First-principles data

* Ba2Ag5BiS6 (C2/m): r²SCAN shifted to the HSE06 gap with spin–orbit coupling index of refraction at 24° to the a-axis for a wavelength of 589 nm 3.03, refractive index for 589 nm light polarised parallel to the b-axis 3.10, refractive index n for 589 nm light polarised at 29° to the c axis 3.59
* VRh3 (P63/mmc): r2SCAN average Bader volume per V atom 9.1 Å^3, average Bader volume per Rh atom 14.9 Å^3
* MoCr8 (I4/mmm): r2SCAN bulk elastic modulus 117 GPa
* ordered Fe2CoGe0.5Si0.5 (P-4m2): r2SCAN E_form -0.20 eV/atom
* La4AgN (Pmmn): r2SCAN maximum ρλ over the transport axes 30.3 ×10⁻¹⁶ Ω m²
* GaP2O6F (C2/c): r2SCAN O 2p orbital occupancy per atom 5.0, VBM-referenced center of mass of the occupied O 2p partial DOS -3.03 eV, F 2p orbital occupancy per atom 5.6, VBM-referenced center of mass of the occupied F 2p partial DOS -1.15 eV
* BaLa2NbN4 (Cmcm): HSE06 calculated bandgap energy 0.00 eV
* K3Na2TcO6 (C2/m): r²SCAN with spin–orbit coupling r2SCAN band gap with spin-orbit coupling 1.78 eV